Simulation summary

Formula; Space group; System; lab value; Method; Remark; Result
CaGe2Te3; Immm; -; -; HSE06; -; "theoretical Eg^dir 1.247 eV; direction-averaged hole mass mh (harmonic mean) 0.121 mₑ"
SrCa5Te6; No. 12; -; -; DD-r²SCANH; -; theoretical Eg^dir 3.490 eV
RbInP; C2/m; -; -; r²SCAN; -; theoretical Eg^dir 1.207 eV
CuAlS2; R3m; -; CuAlS2 (chalcopyrite, I-42d): band gap = 3.49 eV; HSE06; -; "theoretical Eg^dir 0.882 eV; median optical transition energy E_med 7.046 eV"
Mg2PbHg2Te5; No. 160; -; -; MGGAC; -; theoretical Eg^dir 1.139 eV
YCoZn4; No. 216; -; -; rSCAN; -; theoretical Eg^dir 0.742 eV
thortveitite-type Mg2As2O7; -; +2% [010] uniaxial strain; -; PBEsol0; -; "theoretical Eg^dir 5.995 eV; median optical transition energy E_med 13.27 eV"
Mg3BN3; No. 123; biaxially strained by +1.5% in the (100) plane, cell otherwise fixed; -; SOGGA11; doubtful: the gap is so narrow that the bands may be crossed or inverted; theoretical Eg^dir 0.283 eV
C6H22Cl4N2Sn; No. 2; -; -; DSH; -; theoretical Eg^dir 7.706 eV
C52H46O4; No. 2; at a pressure of 3 GPa; -; M06-2X; -; theoretical Eg^dir 4.912 eV
ordered PbZr0.5Ti0.5N2; No. 99; lattice fixed to that of Ba2ZrTiN4; -; r²SCANh; -; theoretical Eg^dir 1.157 eV
SnC2N2Se2; P-1; at 3 GPa; -; DSH; -; theoretical Eg^dir 3.161 eV
C7H8Se; No. 4; at a pressure of 2 GPa; -; DD-r²SCANH; -; theoretical Eg^dir 5.239 eV
Lu3O4I; No. 123; -; -; HSE06; -; theoretical Eg^dir 2.563 eV
C5FeSe5; No. 15; -; -; HSE06; -; theoretical Eg^dir 2.461 eV
Ga4Al2P3As3; No. 6; +1.2% [100] uniaxial strain; -; r²SCAN+D3(BJ); -; theoretical Eg^dir 1.675 eV
C6H3F3; C2/c; at 6 GPa; -; HSE12; -; theoretical Eg^dir 5.644 eV
InNbO4; No. 13; [100] axis strained by +1.6%, remaining dimensions unchanged; -; r²SCAN-L; -; theoretical Eg^dir 3.467 eV
InAl4N2P3; R3m; -1% biaxial strain in the (0001) plane; -; GW (G₀W₀@r²SCAN); -; theoretical Eg^dir 0.867 eV
Al4BSb5; No. 119; -; -; HSE06; -; "theoretical Eg^dir 0.800 eV; direction-averaged hole mass mh (harmonic mean) 0.196 mₑ"
Li2O; No. 136; -; -; MN15-L; -; theoretical Eg^dir 3.762 eV
ordered LiHf0.5Zr1.5N3; No. 8; at a pressure of 2 GPa; -; r²SCAN; -; theoretical Eg^dir 2.233 eV
ordered FeSi0.75Ge1.25; No. 5; -; -; HISS; -; theoretical Eg^dir 0.984 eV
CsGeO6Br; No. 149; -; -; PBEsol; doubtful: two programs disagree under PBEsol; theoretical Eg^dir 1.652 eV